Calculated properties

* Nb5C2 (space group #15): GGA-PBEsol θD^el 424.6 K
* SrCaAuN (space group Cmcm), (110) surface, 10.8 Å film: HSE ionisation energy 2.6 eV
* MoAl5 (space group #182), Ru replacing Al (Ru(Al)) (site 2 of 3), 1/40 substitution: r²SCAN ΔE_sub 0.2 eV
* scheelite-type CaMoO4 (space group I41/a), (001) surface, 5.7 Å film: GGA-PBEsol electron affinity (EA) 3.7 eV
* Ti4GaSn (space group P-6m2): HSE average DOS within approximately ±0.2 eV of the Fermi level 0.585 states/eV per atom
* Rb3LaCl6 (space group R-3), neutral Rb vacancy (site 1 of 2), 30-atom cell: r²SCAN total spin moment per cell 1 Bohr magnetons, largest local magnetic moment (spin contribution) 0.101 Bohr magnetons
* TaPt (space group #51), (001) slab, 14.9-Å-thick slab: GGA-PBEsol surface energy per unit area 2.6 J/m^2
* NbPt2 (space group #71), In replacing Nb (In(Nb)), 1/9 substitution: r²SCAN average DOS within approximately ±0.4 eV of the Fermi level 0.563 states/eV per atom
* Sc4SnN2S (space group #187), neutral N-site vacancy (V(N)), supercell size: 32 atoms: GGA-PBEsol average DOS within approximately ±0.4 eV of the Fermi level 0.412 states/eV per atom
* Ca2Ni3AlSi4 (space group #115), Tl replacing Al (Tl(Al)), 1/4 substitution: GGA-PBEsol ΔE_sub 1.7 eV
* TiWCoPtSi4 (space group #8): GGA-PBEsol average DOS within approximately ±0.4 eV of the Fermi level 0.533 states/eV per atom
* Ta3W5 (space group #155): PET-OMAD-S (machine-learned potential) aggregate shear-wave velocity VS 2.410 km s⁻¹, θD^el 314.8 K